Calculated properties

formula & system & method & result \\
\hline
homogeneous gas-phase ligand metathesis RhCl(PF₃)₂ + SiH₃N(CH₃)₂ → Rh(N(CH₃)₂)(PF₃)₂ + SiH₃Cl & - & ωB97X-D3(BJ) & r(Rh–N) for the bond formed in the first product 1.91 angstrom; Rh-N Mayer BO (bond formed, product 1) 0.93; q$_{Hirshfeld}$(Rh) in product 1 0.11 e; new Si–Cl bond length in the second product 2.05 angstrom; Mayer bond index for the Si-Cl bond formed in the second product 1.13; Hirshfeld charge at the Si center of the second product 0.34 e \\
gas-phase protolysis Rh(Me-amd)(CO)2 + HI → RhI(CO)2 + HMe-amd & HMe-amd: N,N'-dimethylacetamidine, Me-amd: N,N'-dimethylacetamidinate & ωB97X-D3(BJ) & length of the first reactant's rhodium–nitrogen bond undergoing reaction 2.07 angstrom; Mayer's bond order for the reacting rhodium-nitrogen bond in the first-listed reactant 0.93; Hirshfeld atomic charge on rhodium in reactant 1 0.22 e; r(H-I) for the reacting bond of reactant 2 1.61 angstrom; second-reactant Mayer bond order for the H–I bond that undergoes reaction 0.99 \\
gaseous Rh(Me-amd)2 & name: bis(N,N'-dimethylacetamidinato)rhodium & ωB97X-D3(BJ) & Rh–N distance (center to ligand) 2.034 angstrom; minimum N-Rh-N angle 64 degrees; largest angle subtended at Rh by two N atoms 180 degrees \\
gas-phase conversion of RhCl(PF₃)₂ to Rh(NH₂NH)(PF₃)₂ via protonolysis by N₂H₄ with release of HCl & - & ωB97X-D3(BJ) & r(Rh–N) for the bond formed in the first product 2.01 angstrom; Rh-N Mayer BO (bond formed, product 1) 1.30; q$_{Hirshfeld}$(Rh) in product 1 0.05 e; new H–Cl bond length in the second product 1.28 angstrom; Mayer bond index for the H-Cl bond formed in the second product 0.99 \\